DFT results

Task: estimate the r²SCAN+rVV10 with HSE06 band edges result for Si on the As site in tetragonal KLi2AsSe4 in I-42m (in the growth that favours it most) (remark: further charges may be stable).
Answer: formation energy with Fermi level in mid gap 0.53 eV

Task: estimate the r2SCAN result for rhombohedral Zr2NiAl3 (01-12) in R-3m (a half layer of Al termination above Zr).
Answer: surface energy 2.1 J/m²

Q: What does r²SCAN with HSE06 band edges give for H at an interstitial site in tetragonal InPS4 in I-4 (in the growth that favours it most)?
A: The formation energy with Fermi level in mid gap is 1.42 eV.

Q: What does HSE06 give for monoclinic BaV3O8 (100) in P2_1/m (2 O termination above O, from the bulk band edges)?
A: The electron affinity is 5.2 eV.

Task: estimate the r2SCAN result for the (110) surface plane of monoclinic BiO2 (bismuth tetroxide) in C2/c (a half layer of Bi termination above O).
Answer: outer atoms move out from slab middle (Bi) -0.08 Å

Task: estimate the r²SCAN+rVV10 result for PbC10N2H8Br2 in C2/m.
Answer: layer electron affinity 3.86 eV, layer thickness between outermost nuclei 4.35 Å, layer spacing in the crystal 5.98 Å and shortest contact between layers 2.81 Å

Task: estimate the r²SCAN with HSE06 band edges result for N on the O site in tetragonal BaMgO2 in P4/nmm (site 2c at 0.25 0.25 0.66).
Answer: emission width at 300 K (hole capture at charge -1) 0.52 eV

Q: What does HSE06 give for Be on the Al site next to Be on the Al site in cubic aluminium arsenide?
A: The net spin moment (charge 0) is 0 μB, the net spin moment (charge -1) is 1 μB and the net spin moment (charge -2) is 0 μB.